DFT results

compound, symmetry, lab value, method, result
TiFe3Rh4, "P4/mmm, tetragonal", -, r2SCAN, E_f -0.4 eV atom⁻¹
TiSnS3, "Pnma, orthorhombic", -, r2SCAN+rVV10, energy above the hull (EAH) 0.0 meV per atom; cohesive energy per atom 4.64 eV atom⁻¹; mass per unit volume 4.06 g cm⁻³; energy of formation including the spin-orbit interaction -1.114 eV atom⁻¹
α-BaSn(PO4)2, -, "optical gap 3.65 eV (UV absorption edge, UV-Vis absorption)", GW (G0W0@r2SCAN), computed direct band gap 7.49 eV; renormalisation factor Z at the valence-band maximum 0.80; Z_CBM 0.85; computed band gap including spin-orbit coupling 7.36 eV; computed smallest same-k valence-to-conduction gap with SOC 7.49 eV
CaRh4In6, "I-42m, tetragonal", -, r2SCAN, "mean ε2 over 800–2500 nm (interband only, no Drude term) 41"
K2TlUBr8, "P2/m, monoclinic", -, r2SCAN+U, E_f -1.5 eV atom⁻¹
Hg2Cr2O8·H2O, "C2/c, monoclinic", -, r2SCAN+rVV10, ⟨q_Bader⟩(Hg) 1.24 e; ⟨q_Bader⟩(Cr) 2.18 e; ⟨q_Bader⟩(O) -0.90 e; ⟨q_Bader⟩(H) 0.63 e
As4Se3, R-3m, -, HSE06, computed band gap E_g 0.0 eV
Ca2Pt3ZnSi4, P-4m2, -, r2SCAN, platinum 5d occupation number per atom 9.1; E_F-referenced center of mass of the occupied Pt 5d partial DOS -4.38 eV; zinc 3d occupation number per atom 9.9; E_F-referenced center of mass of the occupied Zn 3d partial DOS -7.72 eV; silicon 3p occupation number per atom 3.2; E_F-referenced center of mass of the occupied Si 3p partial DOS -3.74 eV
Si2NCl5, "P21/c, monoclinic", -, r2SCAN+rVV10, silicon 3p occupation number per atom 1.1; band center ε_3p − E_VBM of occupied Si states -3.84 eV; nitrogen 2p occupation number per atom 4.6; band center ε_2p − E_VBM of occupied N states -3.17 eV; chlorine 3p occupation number per atom 5.3; band center ε_3p − E_VBM of occupied Cl states -1.89 eV
RbSb2S4, "P-1, triclinic", -, r2SCAN+rVV10, band center ε_3p − E_VBM of occupied S states -2.71 eV
C11H8Br2, "P-1, triclinic", -, r2SCAN+rVV10, electron effective mass 1.60 mₑ
Rb2NaMnF6, "I4/mmm, tetragonal", -, r2SCAN+U, ⟨q_Bader⟩(Rb) 0.91 e; ⟨q_Bader⟩(Na) 0.91 e; ⟨q_Bader⟩(Mn) 2.03 e; ⟨q_Bader⟩(F) -0.79 e